{"formula": "melt-quenched amorphous Si0.57Sr0.24Al0.19O1.665", "xc": "r2SCAN+rVV10", "remark": "a learned potential made the glass", "material density [g/cm³]": 2.971, "modulus of elasticity in tension [GPa]": 66.4, "avg. CN of cations": 4.71, "mean bond distance [Å]": 2.007, "formation energy [eV atom⁻¹]": -3.14}
{"formula": "melt-quenched amorphous Si0.64Zr0.25Al0.11O1.945", "xc": "r2SCAN+rVV10", "remark": "a learned potential made the glass", "material density [g/cm³]": 3.056, "modulus of elasticity in tension [GPa]": 81.3, "avg. CN of cations": 4.45, "mean bond distance [Å]": 1.787, "formation energy [eV atom⁻¹]": -3.12}